Simulation summary

Calculations on a Si_Ga-Zn_Ga pair in monoclinic gallium sesquioxide (charge +1, spin 1/2, on the Ga site with 4 O at a mean 1.84 Å and the Ga site with 4 O at a mean 1.84 Å, about C1 symmetry, nucleus: Ga with 4 O at 1.82 to 1.87 Å, 3.25 Å from the atom with the most spin) with HSE06 (remark: the isotropic part lacks core polarization) yield a ⁶⁹Ga A-tensor eigenvalue of least magnitude of -24.4 MHz, a ⁶⁹Ga principal hyperfine coupling constant (second largest in magnitude) of -25.8 MHz and a gallium-69 hyperfine parameter along the principal axis of strongest coupling of -26.2 MHz.

With transition-state theory on HSE06-D3(BJ)//r2SCAN+rVV10, we obtain for the reaction WCl5 → WCl4* + Cl* (dissociative adsorption) on bare α-Al2O3(0001) (1.37 nm² cell) (remark: r2SCAN+rVV10 missed its lab check on barriers) a log10(kf/s⁻¹) at 100 °C starting from the adsorbed pre-reaction complex of 10.7, a log10(kf/s⁻¹) at 200 °C starting from the adsorbed pre-reaction complex of 11.0, a log10(kf/s⁻¹) at 300 °C starting from the adsorbed pre-reaction complex of 11.3 and a log10(kf/s⁻¹) at 400 °C starting from the adsorbed pre-reaction complex of 11.4.

Calculations on one impact of a neutral 15 eV Ar atom on free monolayer of h-BN (incident along the normal, aimed at a point 0.1 Å from the highest B atom, on a line that passes 0.10 Å from B at the top and 1.38 Å from N at the top, slab at 0 K, at the moment of the greatest force on the projectile) with r2SCAN molecular dynamics (remark: one trajectory, not a mean) yield a net force on the projectile of 20.8 eV/Å, a distance from the impinging particle to its closest boron neighbor of 1.54 Å, a projectile position along the inward surface normal, with the highest host atom as zero of -1.32 Å and a projectile kinetic energy Ek of 3.52 eV.

Calculations on the recoil ejection of SiI from the surface of H-terminated Si(100)-(2×1) (initially one H per dimer atom) with 3.4 H atoms per nm² replaced by I (kick along the outward normal to the group SiI as a whole, which has 3 Si-Si bonds to the surface and whose Si lies 2.27 Å below the highest atom, 1.18 nm² cell at 0 K, one trajectory after a recoil of 31.27 eV, the departing fragment being the kicked atoms with any ligands that hung on them, less any that have broken away) with r2SCAN molecular dynamics yield a magnetization inside the outgoing fragment's atomic spheres at 62.62 fs of 0.00 μ_B, a magnetization inside the outgoing fragment's atomic spheres at 72.15 fs of 0.01 μ_B and a magnetization inside the outgoing fragment's atomic spheres at 140.83 fs of 0.56 μ_B.

With HSE06 (relaxed in HSE06) + transition-state theory with r2SCAN prefactors, we obtain for H_i in a-In-Si-O (In:Si = 5:1) (averaged across sites) (remark: a learned potential made the glass; not checked against measurements; in r2SCAN it would probably ionise first at some sites) a common logarithm of the jump frequency in s⁻¹ for the lowest-barrier H migration step among metal cations, charge state -1, at 100 °C of 2.5, a common logarithm of the jump frequency in s⁻¹ for the lowest-barrier H migration step among metal cations, charge state -1, at 250 °C of 5.5 and a common logarithm of the jump frequency in s⁻¹ for the lowest-barrier H migration step among metal cations, charge state -1, at 400 °C of 7.1.

With PBEsol ΔSCF on r2SCAN+rVV10 geometries, we obtain for a C atom (bonded to H, 2 C and Mg; one of 2 alike) of intact adsorbed MgCp2 on adsorbate-free W (110) facet (surface concentration Γ = 0.88 nm⁻²) (remark: not checked against measurements; partly dissociated, with a bond stretched by over 18%) a core-level C 1s binding-energy shift (relative to C bonded to H, 2 C and Mg in gaseous MgCp2, after adding the adsorbate-free surface's work function) of -0.78 eV.

Calculations on a bilayer of ZrSSe (Se-Zr-S from the bottom) on HfSe2 in AbC CaB stacking (sites lettered from the bottom, anions in capitals, strained to a common lattice) with rev-vdW-DF2 (remark: not checked against measurements; sensitive to the choice of valence shells) yield a total energy referenced to the AbC AbC stacking order of 89.35 meV per unit cell and an interlayer gap Δz between the interfacial atomic planes of 3.612 Å.

With RPBE//rev-vdW-DF2, we obtain for Ni(EtCp) adsorbed on Al-terminated Ni2Al3(10-11) (remark: the same calculation in rev-vdW-DF2 missed its lab check) an E_form (ref. Ni(s), CH4(g), H2(g)) of 6.23 eV.

Calculations on the reaction O-TiI3* + H2O → O-TiI2(OH)* + HI (co-reactant's ligand exchange; following O-H* + TiI4 → O-TiI3* + HI; the grafted Ti is bonded to one O and one OH of the surface) on anatase TiO2(001) ALD starting surface with 4.7 terminal hydroxyls (OH) per nm² (periodic surface cell, 1.28 nm²) with RPBE//r2SCAN+rVV10 (remark: not checked against measurements) yield an adsorption energy prior to reaction, negative for binding of -0.28 eV, an energy of reaction between isolated reactants and isolated products of -0.04 eV, a reaction energy at the most stable site found, from separated reactants to separated products of -0.01 eV, an energy of the adsorbed products relative to the separated reactants, before desorption of 0.10 eV and an energy cost of desorbing the gaseous product from the surface of -0.15 eV.

Calculations on 2D PbSnSe2 (SnS prototype), top Sn+Se, bottom Pb+Se (after relaxation of an initially polar structure) with PBEsol (remark: not checked against measurements) yield a length of the armchair lattice vector of 4.290 Å, a length of the zigzag lattice vector of 4.282 Å, a thickness between the outermost atomic planes of 2.77 Å, an off-center displacement of the metal ions along the armchair axis of 0.062 Å, a 2D in-plane polarisation of 59 pC/m and a voltage of the top-side vacuum with respect to the bottom-side vacuum of -0.489 V.

Calculations on an In atom (neighbours O at 2.09, 2.09, 2.18, 2.26, 2.28 and 2.32 Å; nearest metal Ga at 3.03 Å; 2.67 Å from the defect) at an O vacancy (charge +2; the missing O was bonded to 2 In and 2 Ga; nearest metals Ga at 2.0 Å, Ga at 2.1 Å, In at 2.6 Å, In at 2.7 Å and In at 3.6 Å) in amorphous indium-gallium oxide (3:1 In:Ga) with HSE06 ΔSCF on r2SCAN geometries (remark: not checked against measurements; a learned potential made the glass; without the cell's charged background, about 0.2 eV higher per unit of positive charge) yield an EB(In 3d) − ⟨EB(In 3d, defect-free film)⟩ of 0.15 eV.

With rev-vdW-DF2, we obtain for an ordered monolayer of the alcohol C4H10O (R-OH → RO* + H*, R = butyl, H* on a surface anion) on bare AlN(10-10) (4.32 molecules per nm², 2 per cell) a number of gauche torsions along the tails, Ng of 0 per cell, a ⟨N_bonds⟩ (molecule–surface) of 1 per molecule and an average distance from the adsorbate's O to the surface Al atoms it is bonded to of 1.75 Å.